DFT results

1. hexagonal La2O3(0001) [P-3m1], thickness t = 12.1 Å: PBEsol surface energy per unit area 0.8 J m-2
2. Mo2W3(1 0 0) [C2/m], thickness t = 13.0 Å: r2SCAN (remark: doubtful: it includes the strain energy of another functional's geometry) surface energy per unit area 3.7 J m-2
3. CN3Zr4(0 1 0) [C2/m], thickness t = 6.4 Å: PBE (remark: doubtful: it includes the strain energy of another functional's geometry) surface energy per unit area 2.6 J m-2
4. tetragonal Pt2Si(1 0 0), thickness t = 6.0 Å: PBE surface energy per unit area 1.5 J m-2
5. Hf2N2O(1 0 1) [I4/mmm], thickness t = 11.2 Å: SevenNet-l3i5+D3(BJ) (machine-learned potential) surface energy per unit area 1.1 J m-2
6. AlGaInP3(11-20) [P3m1], thickness t = 4.0 Å: WC (remark: doubtful: it includes the strain energy of another functional's geometry) surface energy per unit area 0.7 J m-2
7. marcasite-type FeSe2(0 1 0), thickness t = 17.4 Å: PBEsol (remark: doubtful: it includes the strain energy of another functional's geometry) surface energy per unit area 1.2 J m-2
8. CoCu2 [P-3m1], (11-20) surface, 6.2 Å film: EAM (force field) surface energy per unit area 1.9 J m-2
9. InLi(1 1 0) [Pm-3m], thickness t = 9.4 Å: LDA (remark: doubtful: it includes the strain energy of another functional's geometry) surface energy per unit area 0.6 J m-2
10. GaSb [I-4m2], (100) surface, 10.9 Å film: PBEsol (remark: doubtful) surface energy per unit area 0.4 J m-2
11. Al2AsGaP2(0 1 0) [Imm2], thickness t = 5.9 Å: PBEsol surface energy per unit area 1.1 J m-2
12. Ga2SeTe(11-20) [R-3m], thickness t = 4.0 Å: PBEsol surface energy per unit area 0.3 J m-2
13. TiWGa6 [C2/m], (010) surface, 5.7 Å film: PBE surface energy per unit area 1.3 J m-2
14. O4VW(1 0 0) [Cmmm], thickness t = 10.0 Å: PBE surface energy per unit area 1.1 J m-2
15. HfTiO4 [P-421m], (001) surface, 6.2 Å film: PBEsol surface energy per unit area 1.0 J m-2
16. Co2CuNi(1 0 0) [I4/mmm], thickness t = 6.9 Å: PBEsol surface energy per unit area 2.5 J m-2